BEEF-vdW predicts that h-lutetium manganite (P63cm, hexagonal) has an isotropic shear modulus of 72.8 GPa, an isotropic Young's modulus of 188 GPa, an isotropic Poisson's ratio of 0.294, an elastic constant C11 of 212 GPa, an elastic constant C12 of 102 GPa and an elastic constant C13 of 115 GPa.
optB88-vdW predicts that fcc calcium has an isotropic shear modulus of 6.85 GPa, an isotropic Young's modulus of 18.2 GPa, an isotropic Poisson's ratio of 0.325, an elastic constant C11 of 22.1 GPa, an elastic constant C12 of 14.9 GPa and an elastic constant C13 of 14.9 GPa. When it is measured, the shear modulus is 7.35 GPa, the Young's modulus is 19.6 GPa (α (fcc)), the Poisson's ratio is 0.31 (fcc, polycrystal, derived from measured elastic moduli), the C11 is 22.8 GPa (single crystal) and the C12 is 16 GPa (single crystal).
r2SCAN+D3 gives LiCrGe2O6 (P21/c) an isotropic shear modulus of 64.6 GPa, an isotropic Young's modulus of 163 GPa, an isotropic Poisson's ratio of 0.262, an elastic constant C11 of 210 GPa, an elastic constant C12 of 88.1 GPa and an elastic constant C13 of 73.9 GPa.
HSE06+D3 predicts that zinc-blende aluminum phosphide (F-43m, cubic) has an isotropic shear modulus of 51.4 GPa, an isotropic Young's modulus of 131 GPa, an isotropic Poisson's ratio of 0.274, an elastic constant C11 of 143 GPa, an elastic constant C12 of 73.9 GPa and an elastic constant C13 of 73.9 GPa.